Calculated properties

When a surface O atom (bonded to 2 Al; 4.9 Å below the adsorbate-free surface's top heavy atom) beside reacted CF2 (turned into CH2F2O (with H2O from the slab, with no bond to the surface)) on a-Al2O3 with OH coverage of 7.2 nm⁻² (adsorbed at an areal density of 0.90/nm²) is calculated with PBEsol ΔSCF on r²SCAN+rVV10 geometries (remark: its lab check passed, but had no case like this; one small patch, and a learned potential made the glass; the surface is metastable, as it has a lower form; other products may be lower), the O 1s binding energy (referenced to the vacuum level of the adsorbate-free surface, calibrated to one measured line) is 534.65 eV and the O 1s chemical shift referenced to the substrate's own O 1s line is -1.39 eV.
We ran LAK ΔSCF on r²SCAN geometries on an O atom (bonded to 3 Al at 1.76 to 1.87 Å; 2.7 Å from the defect's centre; 3.7 Å into the amorphous Al2O3 from the electrode's outer plane) at an O vacancy (1.2 Å outside the electrode's outer plane) in a stack of Mo(110)/a-Al2O3/Mo(110) MIM structure with 6.2 added oxygen atoms per nm² (remark: atoms' shifts narrowly missed their lab check; one small model of the interface; the stack has a lower, rebuilt form; the oxide's binding energies are probably too high) and found that its EB(O 1s) relative to EF, calibrated to one measured peak is 531.64 eV.
When a surface O atom (bonded to Si, and to Al of the adsorbate; 0.3 Å below the adsorbate-free surface's top heavy atom) beside the adsorbed product of the step O-SiMe3* + AlMe3 → O-AlMe2* + SiMe4 (earlier: SiMe3(NMe2) binds at O-H and loses NMe2 as HNMe2) on hydroxylated α-cristobalite SiO2(101) (single silanols, 4.9 OH/nm²) (adsorbed at an areal density of 0.61/nm²) is calculated with r²SCAN ΔSCF on r²SCAN+rVV10 geometries (remark: its lab check passed, but had no case like this; the product may have lower forms), the O 1s binding energy (referenced to the vacuum level of the adsorbate-free surface, calibrated to one measured line) is 536.63 eV, the O 1s chemical shift referenced to the substrate's own O 1s line is -1.34 eV, the O 1s BE shift from the substrate line (initial-state part only) is -1.19 eV and the final-state term of ΔEB(O 1s) relative to the substrate peak is -0.15 eV.
We ran PBEsol ΔSCF on r²SCAN+rVV10 geometries on a surface O atom (bonded to Si, and to Hf of the adsorbate; accepting an H bond from N; 0.1 Å above the adsorbate-free surface's top heavy atom) beside reacted Hf(NMe2)4 (turned into C8H25HfN4 (with H from the slab, on O)) on Si3N4(0001) (β phase, OH: 6.0 nm⁻², NH: 6.0 nm⁻²) (adsorbed at an areal density of 0.67/nm²) (remark: its lab check passed, but had no case like this; the surface is metastable, as it has a lower form; other products may be lower) and found that its O 1s binding energy (referenced to the vacuum level of the adsorbate-free surface, calibrated to one measured line) is 535.82 eV.
When an O atom (bonded to H and C, and to Ir of the surface; donating an H bond to O) of intact adsorbed MeOH on Ir(111) with a quarter monolayer of O adsorbed at fcc hollows in a (2×2) pattern (adsorbed at an areal density of 0.98/nm²) is calculated with RPBE ΔSCF on r²SCAN+rVV10 geometries, the EB(O 1s) (EF = 0, calibrated to one experimental line) is 533.05 eV.
We ran HSE06 ΔSCF on r²SCAN+rVV10 geometries on a surface O atom (bonded to 4 Mg, and to Hf of the adsorbate; 0.4 Å above the adsorbate-free surface's top heavy atom) beside intact adsorbed Hf(NMe2)4 on bare (100) face of MgO (adsorbed at an areal density of 0.71/nm²) (remark: its lab check passed, but had no case like this) and found that its O 1s binding energy (referenced to the vacuum level of the adsorbate-free surface, calibrated to one measured line) is 533.97 eV and its O 1s chemical shift referenced to the substrate's own O 1s line is 0.28 eV.
We ran r²SCAN ΔSCF on r²SCAN+rVV10 geometries on a surface O atom (bonded to 3 Zr, and to Hf of the adsorbate; 0.9 Å below the adsorbate-free surface's top heavy atom) beside the adsorbed product of the step O-Hf(C5H5)(NMe2)2* + H2O → O-Hf(C5H5)(NMe2)(OH)* + HNMe2 (earlier: HfCp(NMe2)3 binds at O-H and loses NMe2 as HNMe2) on (-111)-oriented monoclinic ZrO2 after surface hydroxylation (4.5 × 10¹⁴ OH/cm² in bridging sites) (adsorbed at an areal density of 0.75/nm²) (remark: its lab check passed, but had no case like this; the product may have lower forms) and found that its O 1s binding energy (referenced to the vacuum level of the adsorbate-free surface, calibrated to one measured line) is 534.68 eV, its O 1s chemical shift referenced to the substrate's own O 1s line is 0.02 eV, its O 1s BE shift from the substrate line (initial-state part only) is 0.00 eV and its final-state term of ΔEB(O 1s) relative to the substrate peak is 0.02 eV.
We ran LAK ΔSCF on r²SCAN geometries on an O atom (bonded to 4 Hf at 2.12 to 2.25 Å; 4.4 Å into the monoclinic HfO2(010) from the electrode's outer plane) in a stack of W(110)–monoclinic HfO2(010)–W(110) junction with O added at an areal density of 5.6 nm⁻² (remark: atoms' shifts narrowly missed their lab check; one small model of the interface; the oxide's binding energies are probably too high) and found that its EB(O 1s) relative to EF, calibrated to one measured peak is 531.38 eV.